At the r2SCAN level, Ta2Nb3As5 [C2/m] shows a volume of 18.8 Å³/atom.
According to PBE, EuTe [Fm-3m] (+2% uniaxial strain along [111], other dimensions held) (remark: doubtful) has a density of states within about 0.2 eV of the Fermi level of 0.573 states/eV per atom and a spin polarisation near the Fermi level of 84.54 %.
At the r2SCAN level, In5P2AsBi2 [#8] shows an energy of formation of -0.21 eV/atom.
According to GW (G0W0 from PBE), NaMgAs [#129] (-1% [100] uniaxial strain) has a theoretical band gap of 1.85 eV.